Computed values

Formula; Case; Theory; Remark; Bader atomic charge q(Mo) in the electronic ground state [e]; Mo Bader charge (core-hole state, incl. hole charge) [e]; Full span of initial-state Mo 3d5/2 XPS shifts within the set of like atoms (highest − lowest) [eV]
bare Mo(110); "surface Mo atom (bonded to 10 Mo, and to C of the adsorbate; level with the adsorbate-free surface's top heavy atom; one of 3 alike) beside the adsorbed product of the step ZnEt* → Zn* + Et* (earlier: ZnEt2 dissociates at its bond to Et), coverage 0.89 per nm²"; r²SCAN on r²SCAN+rVV10 geometries; the product may have lower forms; 0.11; -0.32; 0.09